First-principles data

[HSE06] BaSrGa4O8 (F-43m) (remark: doubtful: it includes the strain energy of another functional's geometry): E_mix (ref. SrGa2O4 and BaGa2O4, both Fd-3m) = 5.969 meV atom⁻¹